Compound, Symmetry, Theory, Remark, Result
Mn₄SeTe₃, No. 187, PET-OMat-S (machine-learned potential), not the ground state, formation energy -0.17 eV per atom
ScGe2SbS5, P3m1, rev-vdW-DF2, doubtful, electron effective mass 0.76 electron masses